Simulation summary

Crystal, Symmetry, Case, Functional, Remark, Defect formation enthalpy ΔH_f [eV]
tetragonal Pt2CuGa, "I4/mmm, No. 139", "neutral copper vacancy (V_Cu), pure-element reservoirs, 32-atom supercell", PET-MAD-S 1.6 (machine-learned potential), -, 0.68
orthorhombic ordered Ge0.125Si0.875, "Pmn2_1, No. 31", "neutral silicon vacancy (V_Si) (site 6 of 7), supercell of 32 atoms, under silicon-rich conditions", MACE-MPA-0 (machine-learned potential), -, 2.66
orthorhombic TiIrGe, "Pnma, No. 62", "neutral germanium vacancy (V_Ge), pure-element reservoirs, 24-atom supercell", GGA-PBEsol, -, 2.60
tetragonal RhAg2In, "P4/mmm, No. 123", "neutral rhodium vacancy (V_Rh), pure-element reservoirs, 32-atom supercell", PET-OMAD-S (machine-learned potential), -, 0.92
trigonal SnGeSi4, "P-3m1, No. 164", "neutral silicon antisite on the tin site (Si_Sn), pure-element reservoirs, 36-atom supercell", GGA-PBEsol, -, -0.52
rhombohedral Ta3Mo5, "R3m, No. 160", "neutral tantalum antisite on the molybdenum site (Ta_Mo) (site 1 of 5), supercell of 32 atoms, under tantalum-rich conditions", r²SCAN, -, -0.54
orthorhombic Ga2Al5P7, "Imm2, No. 44", "neutral aluminum vacancy (V_Al) (site 3 of 3), pure-element reservoirs, 28-atom supercell", optB86b-vdW, doubtful: it includes the strain energy of another functional's geometry, 4.96
tetragonal ordered Mg2.5Zn0.5Ga2, "P4/mmm, No. 123", "neutral zinc vacancy (V_Zn), pure-element reservoirs, 40-atom supercell", r²SCAN, doubtful, 0.26
tetragonal NbPt, "P4/mmm, No. 123", "neutral platinum vacancy (V_Pt), supercell of 32 atoms, under niobium-rich conditions", BEEF-vdW, doubtful: it includes the strain energy of another functional's geometry, 2.09
monoclinic ordered InAs0.2Sb0.8, "Cm, No. 8", "neutral antimony vacancy (V_Sb) (site 1 of 4), pure-element reservoirs, 30-atom supercell", SG4, doubtful: it includes the strain energy of another functional's geometry, 2.20
monoclinic CaPt3P, "C2/m, No. 12", "neutral platinum vacancy (V_Pt) (12-fold site), pure-element reservoirs, 30-atom supercell", r2SCAN+SOC, doubtful: it includes the strain energy of another functional's geometry, 1.25
rhombohedral TiW2Mo4Al, "R-3m, No. 166", "neutral tungsten antisite on the titanium site (W_Ti), pure-element reservoirs, 32-atom supercell", r2SCAN+rVV10+SOC, -, 0.20
cubic Pd3Bi2S2, "I2_13, No. 199", "neutral palladium vacancy (V_Pd), pure-element reservoirs, 28-atom supercell", r2SCAN+rVV10, doubtful: it includes the strain energy of another functional's geometry, 1.23
rhombohedral BaIr2PdGa4, "R-3m, No. 166", "neutral palladium vacancy (V_Pd), pure-element reservoirs, 32-atom supercell", GGA-PBEsol, doubtful, 0.99
Ta3Nb5, P4/mmm, "neutral Nb vacancy (site 3 of 3), 32-atom cell, Nb-rich", HSE, doubtful: it includes the strain energy of another functional's geometry, 3.14
rhombohedral PbGe2Br6, "R-3m, No. 166", "neutral germanium self-interstitial (Ge_i), pure-element reservoirs, 36-atom supercell", r2SCAN+rVV10+SOC, doubtful: it includes the strain energy of another functional's geometry, 2.42